| Crystal | Symmetry | System | Functional | Remark | Result |
|---|---|---|---|---|---|
| Y2TaN3O | #71 | - | BEEF-vdW | - | calculated electronic band gap 0.36 eV |
| chalcopyrite ZnSnP2 | #122 | (001) in-plane biaxial strain of +2% | MGGAC | - | photon energy at which the absorption coefficient reaches 10 μm⁻¹ 2.732 eV; reflectivity at 589 nm 29.42 %; n(589 nm) 3.367; k at 589 nm 0.102; n(193 nm) 1.665; k at 193 nm 2.550 |
| Mn2N | #194 | - | vdW-DF-C09 | - | heat of formation -0.66 eV per atom |
| ordered In0.25Ga0.375Al0.375As | #156 | (10-10) in-plane biaxial strain of -2.4% | r2SCAN | - | elastic strain energy 13.39 meV atom⁻¹; avg. in-plane stress (+ = tension) -3.733 GPa |
| Ti4TaCrC4 | #156 | - | PBEsol | - | lattice constant a 3.037 Å; c lattice constant 14.63 Å; density ρ 6.712 g cm⁻³; average nearest-neighbor distance 2.067 Å |
| TiPtS2Se2 | P-3m1 | -2.25% biaxial strain in the (11-20) plane, other dimensions held | BEEF-vdW | - | elastic strain energy 4.795 meV atom⁻¹; avg. in-plane stress (+ = tension) -1.389 GPa |
| IrAuF6 | #148 | - | SevenNet-0 (machine-learned potential) | doubtful: it relaxed to a cell whose proportions differ from the given one's by over 8% | bulk modulus B_0 12 GPa |
| TiNi5 | #216 | - | HSE06 | - | D(E) averaged from about 0.2 eV below to about 0.2 eV above E_F 0.544 states/eV per atom |
| AgTiTe2 | Cm | - | HSE06 | - | calculated electronic band gap 0.00 eV |
| BaIn2O4 | #166 | - | vdW-DF2 | without LO-TO splitting | ω_max(Γ) 623 1/cm |
| PtGe4 | P3121 | - | PBEsol | - | bulk modulus B_0 105 GPa |
| C20H20F6O4PS12 | #2 | - | HSE06+D3(BJ) | - | calculated electronic band gap 0.00 eV |